Calculated properties

Task: estimate the SevenNet-l3i5 (machine-learned potential) result for Au2S3I (space group R-3m).
Answer: C44 4.77 GPa

Q: What does Tersoff (force field) give for ordered Ge0.1Si0.9 (space group R3m)?
A: The C44 is 46.42 GPa, the Poisson's ratio (Voigt–Reuss–Hill average) is 0.267, the Vickers hardness (empirical model) is 7.952 GPa, the speed of sound (longitudinal, polycrystalline) is 7.883 km/s, the polycrystalline shear wave velocity is 4.445 km/s and the Debye temperature from elastic constants is 539.9 K.

Task: estimate the PET-OMAD-S (machine-learned potential) result for ordered Ge0.2Si0.8C (space group R3m).
Answer: C44 142.5 GPa

Q: What does PET-MAD-S 1.6 (machine-learned potential) give for Au3InBi4 (space group P-3m1)?
A: The C44 is 19.77 GPa.

Task: estimate the PET-MAD-S 1.6 (machine-learned potential) result for ordered Hg0.5Zn0.5Se (space group P63mc).
Answer: C44 16.82 GPa, Poisson's ratio (Voigt–Reuss–Hill average) 0.335, speed of sound (longitudinal, polycrystalline) 3.394 km/s, polycrystalline shear wave velocity 1.690 km/s and Debye temperature from elastic constants 190.4 K

Q: What does DFT-PBE give for Ni2AgSn (space group Fm-3m)?
A: The C44 is 69.91 GPa, the direction-averaged Drude plasma frequency is 6.376 eV, the mean ρ0 × λ over crystal directions is 7.717 10⁻¹⁶ Ω m² and the Poisson's ratio (Voigt–Reuss–Hill average) is 0.393.

Task: estimate the PET-OMat-S (machine-learned potential) result for Zr2AlN (space group P63/mmc).
Answer: C44 93.66 GPa

Task: estimate the MACE-MPA-0 (machine-learned potential) result for LaMgBiSb (space group P4/nmm).
Answer: C44 24.10 GPa

Task: estimate the MACE-MPA-0 (machine-learned potential) result for ordered Ba0.5Ca0.5HfO3 (space group P4/mmm).
Answer: C44 66.02 GPa, Poisson's ratio (Voigt–Reuss–Hill average) 0.275, speed of sound (longitudinal, polycrystalline) 6.185 km/s, polycrystalline shear wave velocity 3.444 km/s and Debye temperature from elastic constants 470.2 K

Q: What does MACE-MPA-0 (machine-learned potential) give for WHfCSi (space group R3m)?
A: The C44 is 48.47 GPa, the Poisson's ratio (Voigt–Reuss–Hill average) is 0.306, the speed of sound (longitudinal, polycrystalline) is 4.320 km/s, the polycrystalline shear wave velocity is 2.284 km/s and the Debye temperature from elastic constants is 315.1 K.

Q: What does PET-OMat-S (machine-learned potential) give for Y2Pd2BiSb (space group R3m)?
A: The C44 is 39.19 GPa.

Q: What does MACE-MPA-0 (machine-learned potential) give for ordered Mg0.4Zn0.6O (space group R3m)?
A: The C44 is 38.01 GPa, the Poisson's ratio (Voigt–Reuss–Hill average) is 0.339, the speed of sound (longitudinal, polycrystalline) is 6.492 km/s, the polycrystalline shear wave velocity is 3.201 km/s and the Debye temperature from elastic constants is 462.9 K.

Q: What does DFT-PBEsol give for HgZn5STe5 (space group P3m1)?
A: The C44 is 17.94 GPa, the Poisson's ratio (Voigt–Reuss–Hill average) is 0.318, the speed of sound (longitudinal, polycrystalline) is 3.591 km/s, the polycrystalline shear wave velocity is 1.854 km/s and the Debye temperature from elastic constants is 204.9 K.

Task: estimate the MACE-MPA-0 (machine-learned potential) result for Ba2SbTaO6 (space group P4/mmm).
Answer: C44 41.71 GPa, Poisson's ratio (Voigt–Reuss–Hill average) 0.289, speed of sound (longitudinal, polycrystalline) 5.062 km/s, polycrystalline shear wave velocity 2.757 km/s and Debye temperature from elastic constants 366.2 K

Q: What does DFT-PBE give for NbCu (space group P-6m2)?
A: The C44 is 52.49 GPa.

Q: What does DFT-PBE give for BaAg2O2 (space group P-3m1)?
A: The C44 is 20.40 GPa.

Q: What does MACE-MPA-0 (machine-learned potential) give for TlInI2 (space group P4/mmm)?
A: The C44 is 5.92 GPa, the Poisson's ratio (Voigt–Reuss–Hill average) is 0.317, the speed of sound (longitudinal, polycrystalline) is 2.100 km/s, the polycrystalline shear wave velocity is 1.087 km/s and the Debye temperature from elastic constants is 106.6 K.

Task: estimate the EAM (force field) result for AgNiAl2 (space group P-6m2) (remark: doubtful: it relaxed to a cell whose proportions differ from the given one's by over 8%).
Answer: C44 25.18 GPa, Poisson's ratio (Voigt–Reuss–Hill average) 0.358, speed of sound (longitudinal, polycrystalline) 4.963 km/s, polycrystalline shear wave velocity 2.334 km/s and Debye temperature from elastic constants 314.2 K

Q: What does DFT (LDA) give for VBr2 (space group P-3m1) (remark: not the ground state)?
A: The C44 is 9.01 GPa, the maximum local spin moment is 3.122 Bohr magnetons and the Poisson's ratio (Voigt–Reuss–Hill average) is 0.274.

Task: estimate the SevenNet-l3i5 (machine-learned potential) result for Ce3ZrO8 (space group P4/mmm).
Answer: C44 50.91 GPa, Poisson's ratio (Voigt–Reuss–Hill average) 0.323, speed of sound (longitudinal, polycrystalline) 6.534 km/s, polycrystalline shear wave velocity 3.339 km/s and Debye temperature from elastic constants 473.6 K

Task: estimate the PET-OMat-S (machine-learned potential) result for ordered Cd0.8Hg0.2Te (space group R3m).
Answer: C44 11.18 GPa

Task: estimate the DFT-r2SCAN result for Heusler TiAlRu2 (space group Fm-3m).
Answer: C44 99.14 GPa, Poisson's ratio (Voigt–Reuss–Hill average) 0.307, speed of sound (longitudinal, polycrystalline) 6.608 km/s, polycrystalline shear wave velocity 3.488 km/s and Debye temperature from elastic constants 483.0 K

Q: What does PET-OMat-S (machine-learned potential) give for KHfAsCl2 (space group P-6m2)?
A: The C44 is 14.38 GPa.

Task: estimate the DFT (LDA) result for InTe (space group P63/mmc) (keeping the InSe lattice) (remark: doubtful).
Answer: C44 16.37 GPa and Poisson's ratio (Voigt–Reuss–Hill average) 0.363